Calculated properties

compound, symmetry, case, theory, remark, result
Pd5CdP, P4/mmm, "neutral N interstitial, 28-atom cell", r2SCAN, -, electronic density of states near the Fermi level (within about 0.4 eV) 0.314 states/eV per atom
orthorhombic ZnRu₇Si₈, Cmmm, middle pair, HSE06, -, electronic density of states near the Fermi level (within about 0.4 eV) 0.175 states/eV per atom
hexagonal AgCuO₂, P6₃/mmc, "neutral H in an interstitial position (Hᵢ), 32-atom cell", PBEsol, -, electronic density of states near the Fermi level (within about 0.4 eV) 0.558 states/eV per atom; spin polarisation near the Fermi level 5.58 %; net magnetic moment of the simulation cell (spin only) 9.948 μB; max. atomic spin moment m_s 0.719 μB
Y3Ir7Ni2, C2/m, -, r2SCAN+SOC, -, electronic density of states near the Fermi level (within about 0.4 eV) 0.785 states/eV per atom
tetragonal Hf₄CuZn₃, P4/mmm, "neutral Hf-on-Cu antisite (HfCu), 32-atom cell", r2SCAN+SOC, -, electronic density of states near the Fermi level (within about 0.4 eV) 0.712 states/eV per atom
trigonal Ag₃Cu₂Al₃, P3m1, "neutral Al-on-Cu antisite (AlCu) (next to 3 Al and 9 Cu), 32-atom cell", LDA, -, electronic density of states near the Fermi level (within about 0.4 eV) 0.322 states/eV per atom
monoclinic VB₃, C2/m, -, rMS-RPBEl, -, electronic density of states near the Fermi level (within about 0.4 eV) 0.178 states/eV per atom
trigonal ordered PtS₀.₇₅Te₁.₂₅, P3m1, "neutral S-site vacancy (VS) (site 2 of 3), 36-atom cell", r2SCAN+D3(BJ), -, electronic density of states near the Fermi level (within about 0.4 eV) 0.365 states/eV per atom
orthorhombic Pd₇Au₃Zn₂, Fmmm, -, LDA, -, electronic density of states near the Fermi level (within about 0.4 eV) 0.722 states/eV per atom
rhombohedral Sc₄Co₁₅NiAl₄, R3m, -, HSE06, -, electronic density of states near the Fermi level (within about 0.4 eV) 0.331 states/eV per atom; spin polarisation near the Fermi level -1.84 %; max. atomic spin moment m_s 1.990 μB
rhombohedral Nb₃WVC₅, R3m, "neutral Nb-site vacancy (v_Nb) (site 2 of 3), 40-atom cell", r2SCAN+SOC, -, electronic density of states near the Fermi level (within about 0.4 eV) 0.389 states/eV per atom
ScFe8Al3, P3m1, "neutral Fe vacancy (site 1 of 4), 36-atom cell", PBEsol, doubtful, electronic density of states near the Fermi level (within about 0.4 eV) 1.018 states/eV per atom; spin polarisation near the Fermi level -0.97 %; net magnetic moment of the simulation cell (spin only) 21.74 μB; max. atomic spin moment m_s 1.580 μB
monoclinic Ba₄PtPdBr₂, P2/m, "neutral Pd-site vacancy (VPd), 32-atom cell", N12, -, electronic density of states near the Fermi level (within about 0.4 eV) 0.557 states/eV per atom
HfTiMoNi, F-43m, -, r2SCAN, -, electronic density of states near the Fermi level (within about 0.4 eV) 0.578 states/eV per atom
2H-AgNiO₂, P6₃/mmc, "neutral Ni-site vacancy (VNi), 32-atom cell", r2SCAN, "doubtful: the cells may differ in a second way, such as a distortion that only some of them made, so their differences needn't come from the stated change", electronic density of states near the Fermi level (within about 0.4 eV) 0.330 states/eV per atom; spin polarisation near the Fermi level 63.84 %; max. atomic spin moment m_s 1.145 μB
cubic ZrCoNiSn, F4̄3m, -, vdW-DF-C09, -, electronic density of states near the Fermi level (within about 0.4 eV) 0.927 states/eV per atom
ScFeZn4, F-43m, -, r2SCAN, -, electronic density of states near the Fermi level (within about 0.4 eV) 0.438 states/eV per atom; spin polarisation near the Fermi level -59.37 %; max. atomic spin moment m_s 2.436 μB
rhombohedral UB₂C, R3̄m, "N incorporated on the C sublattice (NC), 1 in 6", HSE03, -, electronic density of states near the Fermi level (within about 0.4 eV) 0.303 states/eV per atom; spin polarisation near the Fermi level 15.71 %; net magnetic moment of the simulation cell (spin only) 11.48 μB; max. atomic spin moment m_s 1.722 μB
trigonal NbS, P3m1, "Zn incorporated on the Nb sublattice (ZnNb), 1 in 18", r2SCAN+SOC, -, electronic density of states near the Fermi level (within about 0.4 eV) 0.582 states/eV per atom
hexagonal HfIr₃B₄, P6₃/m, "neutral Hf-on-Ir antisite (HfIr), 32-atom cell", HSE06, -, electronic density of states near the Fermi level (within about 0.4 eV) 0.209 states/eV per atom
trigonal ordered HfS₀.₆SeTe₀.₄, P3m1, "I incorporated on the Se sublattice (ISe) (site 2 of 5), 1 in 15", HSE06+D3(BJ), -, electronic density of states near the Fermi level (within about 0.4 eV) 0.180 states/eV per atom
NbSn2S3Se3, P3m1, "As substituting for Se (site 1 of 3), 1 in 12", r2SCAN+D3(BJ), -, electronic density of states near the Fermi level (within about 0.4 eV) 0.220 states/eV per atom
monoclinic Ti₂GaSn₃, Pm, -, r2SCAN, -, electronic density of states near the Fermi level (within about 0.4 eV) 0.429 states/eV per atom
hexagonal Nb₄GaC₂P, P6̄m2, "Li incorporated on the Ga sublattice (LiGa), 1 in 4", HSE06, -, electronic density of states near the Fermi level (within about 0.4 eV) 0.284 states/eV per atom